First-principles data

compound, symmetry, case, functional, result, observed
TiNb5Ni6, Immm, -, DFT-r2SCAN, formation energy -0.18 eV per atom, -
(100)-oriented Cs2IrCl4Br2 surface, No. 139, 14.8 Å film, DFT-r2SCAN, electron affinity 6.19 eV, -
Ti4AuGaC2, No. 187, "neutral missing titanium atom (site 2 of 2), 32-atom cell, from the pure elements", PET-OMAD-S (machine-learned potential), formation energy 4.80 eV, -
(0001)-oriented corundum-type gallium oxide surface, -, 9.0 Å film, DFT-PBEsol, calculated band gap 2.87 eV, "bulk Ga2O3 (α, corundum, R-3c): band gap 5.1 eV"